formula & space group & case & functional & electron affinity χ [eV] \\
\hline
double perovskite BiLuSr$_2$O$_6$ & - & (010) facet, slab thickness = 11.9 Å & GGA-PBEsol & 4.71 \\
ZrTl$_2$F$_6$ & P-3m1, no. 164 & (10-10) facet, slab thickness = 15.8 Å & AM05 & 1.95 \\
HgBr2 & P-3m1 & sheet, 2 layers & r2SCAN+rVV10 & 5.01 \\
BaSrMgAs2 & Cmc21 & (100) surface, 9.0 Å film & HLE16 & 2.57 \\
AgBaP & P6$_3$/mmc, no. 194 & (11-20) facet, slab thickness = 6.6 Å & r2SCAN meta-GGA & 3.25 \\
InZnCsP$_2$ & C2/m, no. 12 & (010) facet, slab thickness = 8.3 Å & BEEF-vdW & 3.24 \\
TlHgCsCl$_6$ & P312, no. 149 & (11-20) facet, slab thickness = 13.7 Å & rev-vdW-DF2 & 5.12 \\
MgCd3SeTe3 & P3m1 & (11-20) surface, 4.5 Å film & r2SCAN meta-GGA & 3.22 \\
Mg2SiO4 & Fddd & (001) surface, 10.8 Å film & r2SCAN meta-GGA & 3.03 \\
Rb$_2$SiH$_5$F & I4mm, no. 107 & (100) facet, slab thickness = 5.7 Å & HLE17 & 1.74 \\
MnSrF$_6$ & R-3m, no. 166 & (11-20) facet, slab thickness = 10.7 Å & r2SCAN+rVV10 & 5.98 \\
MgCu2GeSe4 & I-42m & (100) surface, 8.6 Å film & r2SCAN meta-GGA & 4.59 \\